{"formula": "perovskite compound CdZrO₃", "case": "sp. gr. R3c, zero applied stress, pseudo-cubic basis with c ≥ b ≥ a", "xc": "LDA", "remark": "not checked against measurements", "average a-axis polar displacement of zirconium atoms [Å]": 0.106, "average b-axis polar displacement of zirconium atoms [Å]": 0.106, "average c-axis polar displacement of zirconium atoms [Å]": 0.105, "ionic polarisation using formal charges [μC/cm2]": 47.1}